Simulation summary

Within transition-state theory on rev-vdW-DF2//r2SCAN+rVV10, the reaction [C2H3O2]* + Ta(NMe2)5 → NMe2* + [C2H3O2]Ta(NMe2)4* (Ta(NMe2)5 = pentakis(dimethylamido)tantalum) at a full inhibitor layer of acetic acid (bound by AcOH → C2H3O2* + ½ H2; 7.6 per nm²), less one molecule per cell, on clean (0001) surface of ruthenium (1.57 nm² surface unit cell, gas-phase pressure of 10 Pa) (remark: not checked against measurements; from a constrained structure, not a true saddle; with estimated vibrations) is found to have a log10(k/s⁻¹) from the adsorbed state at 250 °C of -24.5.

The reaction Si-H* + MoOCl4 → Si-(MoOCl4·H)* on α-cristobalite SiO2(101) with a surface Si-H density of 4.9 nm⁻² (1.63 nm² surface unit cell, gas-phase pressure of 10 Pa) was studied in transition-state theory on optB88-vdW//r2SCAN+rVV10 (remark: r2SCAN+rVV10 missed its lab check on sticking probabilities; with estimated vibrations), where its log10(k/s⁻¹) from the adsorbed state at 250 °C equals -0.6.

The reaction Ru(tmm)(CO)3 → Ru(tmm)(CO)2* + CO* (Ru(tmm)(CO)3 = tricarbonyl(trimethylenemethane)ruthenium) on clean (111) surface of platinum (1.07 nm² surface unit cell, gas-phase pressure of 10 Pa) was studied in transition-state theory on rev-vdW-DF2//r2SCAN+rVV10 (remark: this method missed its lab check on sticking probabilities; its electronic state is in doubt; the adsorbed molecule has a nearly broken bond), where its log10(k/s⁻¹) from the adsorbed state at 250 °C equals 10.6.

The reaction [C5H7O2]* + Hf(NMe2)4 → NMe2* + [C5H7O2]Hf(NMe2)3* (Hf(NMe2)4 = tetrakis(dimethylamido)hafnium) at a full inhibitor layer of acetylacetone (enol) (bound by Hacac + OH* → C5H7O2* + H2O; 3.3 per nm²), less one molecule per cell, on a-HfO2 with an OH site density of 6.7 sites/nm² (1.19 nm² surface unit cell, gas-phase pressure of 10 Pa) was studied in transition-state theory on optB88-vdW//r2SCAN+rVV10 (remark: not checked against measurements; from a constrained structure, not a true saddle; one patch of a glass that a learned potential made; the constraint may raise the top; with estimated vibrations), where its log10(k/s⁻¹) from the adsorbed state at 250 °C equals -10.0.

The reaction [C5H4N]* + RuCp2 → C5H5* + [C5H4N]Ru(C5H5)* (RuCp2 = bis(cyclopentadienyl)ruthenium) at a full inhibitor layer of pyridine (bound by pyridine → C5H4N* + ½ H2; 4.5 per nm²), less one molecule per cell, on clean TiN(100) (1.78 nm² surface unit cell, gas-phase pressure of 10 Pa) was studied in transition-state theory on rev-vdW-DF2//r2SCAN+rVV10 (remark: not checked against measurements; a structure isn't fully relaxed; from a constrained structure, not a true saddle; with estimated vibrations), where its log10(k/s⁻¹) from the adsorbed state at 250 °C equals -50.5.

The reaction RuCpEt(CO)2 → Ru(C5H5)Et(CO)* + CO* (RuCpEt(CO)2 = dicarbonyl(cyclopentadienyl)(ethyl)ruthenium) on clean (110) surface of tungsten (1.13 nm² surface unit cell, gas-phase pressure of 10 Pa) was studied in transition-state theory on optB88-vdW//r2SCAN+rVV10 (remark: r2SCAN+rVV10 missed its lab check on sticking probabilities; a higher saddle may lie on the way; an unconfirmed saddle; with estimated vibrations), where its log10(k/s⁻¹) from the adsorbed state at 250 °C equals 12.6.

The reaction RuCpEt(CO)2 → RuC9H10O2* (in which the surface's Si-N bond parts; RuCpEt(CO)2 = dicarbonyl(cyclopentadienyl)(ethyl)ruthenium) at a full inhibitor layer of acetylacetone (enol) (bound by Hacac + NH2* → C5H7O2* + NH3; 3.4 per nm²) on amorphous Si3N4 with 4.3 NH2 and 4.3 NH per 100 Å² of surface (1.16 nm² surface unit cell, gas-phase pressure of 10 Pa) was studied in transition-state theory on HSE06-D3(BJ)//r2SCAN+rVV10 (remark: not checked against measurements; from a constrained structure, not a true saddle; its edge-sharing tetrahedra may be unusually reactive; one patch of a glass that a learned potential made; the slab has a lower form; with estimated vibrations), where its log10(k/s⁻¹) from the adsorbed state at 250 °C equals -43.0.

Within transition-state theory on HSE06-D3(BJ)//r2SCAN+rVV10, the reaction O-[C6H15Si]* + MoCl5 → O-MoCl4* + [C6H15Si]Cl at a full inhibitor layer of butyl(dimethylamino)dimethylsilane (bound by SiMe2(nBu)(NMe2) + H* → SiC6H15* + C2H7N; 2.7 per nm²), less one molecule per cell, on a-Al2O3 with an OH site density of 7.2 sites/nm² (1.11 nm² surface unit cell, gas-phase pressure of 10 Pa) (remark: not checked against measurements; from a constrained structure, not a true saddle; one patch of a glass that a learned potential made; the reference layer relaxed to a lower form; the slab has a lower form; the true top may be higher; with estimated vibrations) is found to have a log10(k/s⁻¹) from the adsorbed state at 400 °C of 0.9.